DFT results

| Compound | Space group | Case | Functional | Remark | Result |
|---|---|---|---|---|---|
| NpRu6Ga5 | Cmmm | - | r²SCAN | - | D_calc 11.51 g/cm3; energy relative to competing phases -3 meV per atom; cohesive energy (E_coh) 5.08 eV/atom; electronic density of states at the Fermi level N(E_F) 0.58 per eV per atom |
| Sr7Cu16GaO24 | P1 | - | r2SCAN+U | - | D_calc 5.55 g/cm3 |
| W3NiB3 | Cmcm | - | r²SCAN | - | calculated band gap E_g 0.00 eV |
| Ba3Pb2(BO3)3Br | C2221 | - | r²SCAN | - | high-frequency dielectric constant ε_∞ (r2SCAN) 3.68 |
| Ce3S4 | I-43d | (3 3 2) surface | r²SCAN | - | E_surf 0.78 J m⁻² |
| Ti8In4CN3 | P-3m1 | (01-11) surface | r²SCAN | - | E_surf 1.73 J m⁻² |
| LaCu3Al2 | Cmmm | - | r²SCAN | - | room-temperature resistivity 15.9 micro-ohm cm |
| Ir2Si | Pnma | - | GGA-PBEsol | - | magnetic moment 0.00 μ_B/atom |
| Ca2AgSn2 | C2/m | (2 0 -1) surface | r²SCAN | - | E_surf 0.60 J m⁻² |
| Sr3Ti3O8 | C2/m | - | r²SCAN | the magnetic order is undecided | magnetic moment 0.14 μ_B/atom |
| LaPd3Sb2 | C2/m | (11-3) surface | RPBE | - | DFT-RPBE adsorption energy E_ad of molecularly adsorbed O2 -1.91 eV |
| Pr3Cu4Sn4 | Immm | - | r²SCAN | - | D_calc 7.84 g/cm3; energy relative to competing phases -15 meV per atom; electronic density of states at the Fermi level N(E_F) 0.21 per eV per atom |
| La2Pt3Si | Pmc21 | - | r²SCAN | - | formation enthalpy -1.18 eV/atom |
| Zn15NiW8O32 | P1 | - | r2SCAN+U | - | maximum local moment m_max 1.57 μ_B; saturation magnetization 0.00 T; ferromagnetic stabilization energy relative to the lowest competing magnetic order -2 meV per magnetic atom |
| NiTaO4 | I41md | (1 0 0) surface | r²SCAN | - | E_surf 0.85 J m⁻² |
| NaLuTi2O6 | Pmn21 | - | r²SCAN | - | formation enthalpy -3.30 eV/atom |
| Na2Mn3O7 | P-1 | - | HSE | - | calculated minimum direct band gap 3.52 eV; D_calc 3.93 g/cm3; energy relative to competing phases -55 meV per atom |
| TbNiGe2 | Cmcm | - | GGA-PBEsol | 4f moments left out | magnetic moment 0.00 μ_B/atom |
| Zn16SbSe15 | Cm | - | GGA-PBEsol | - | formation enthalpy -0.59 eV/atom |
| LiGa3As2Se2 | P-4m2 | - | r2SCAN+rVV10 | - | bulk modulus B_0 55 GPa |
| Cr3GaN | P-4m2 | - | r²SCAN | - | magnetic moment 0.00 μ_B/atom |
| TlHoTe2 | R-3m | - | a search for surface states (r2SCAN+rVV10) | a narrow gap among heavy atoms, without spin-orbit coupling; 4f levels left out | calculated extent of unoccupied surface states into the band gap 0.00 eV; calculated extension of filled surface states into the gap from the valence band edge 0.00 eV; calculated total in-gap energy width of surface states 0.00 eV |
| RbLi6TaO6 | R-3m | - | r2SCAN+rVV10 | - | volume per atom 10.0 Å³ per atom |
| Pb6GeO8 | F-43m | - | derived from a search for surface states (r2SCAN) | - | semilocal E_g(surface)/E_g(bulk) 95 % |